Simulation summary

interstitial O near the interface of amorphous HfO2 on monolayer WS2, 0.1 Å into the monolayer WS2 from interface 1, bonded to 1 S at charge 0, bonded to 1 H + 1 Hf at charge -2
functional: HSE06+D3(BJ)
remark: one site in one model; shallow levels aren't counted; the defect moves or rebonds away from this site
stable charge state with the Fermi level at the VBM of monolayer WS2: 0.00 e
stable charge state with the Fermi level at the conduction band minimum of monolayer WS2: -2 e